Simulation summary

When FeNiSi2 (P21) is calculated with r²SCAN, the net magnetization is 0.00 μ_B/atom.
We ran DFT-LDA on LiTaNbS4 (P2/m) and found that its net magnetization is 0.00 μ_B/atom.
We ran r²SCAN on MgAgGe (P4/nmm) and found that its net magnetization is 0.00 μ_B/atom.
We ran rev-vdW-DF2 on Tl2IBr (Fm-3m) and found that its net magnetization is 0.00 μ_B/atom.
When MgHgSe2 (I-42d) is calculated with r2SCAN+rVV10, the net magnetization is 0.00 μ_B/atom.
We ran r2SCAN+rVV10 on Li6GeBr8 (Fm-3m) and found that its net magnetization is 0.00 μ_B/atom.
When PdPtGa (Pnma) is calculated with r²SCAN, the net magnetization is 0.00 μ_B/atom.
When michenerite (BiPdTe) is calculated with r2SCAN+rVV10, the net magnetization is 0.00 μ_B/atom.
When Li2PtBi (F-43m) is calculated with r2SCAN+rVV10, the net magnetization is 0.00 μ_B/atom.
We ran r2SCAN+rVV10 on Cs2MgCl4 (Pnma) and found that its net magnetization is 0.00 μ_B/atom.
We ran r2SCAN+rVV10 on NbI4Br (Pmmn) and found that its net magnetization is 0.00 μ_B/atom.
When Zr3Ru (P4/mmm) is calculated with GGA-PBE, the net magnetization is 0.00 μ_B/atom.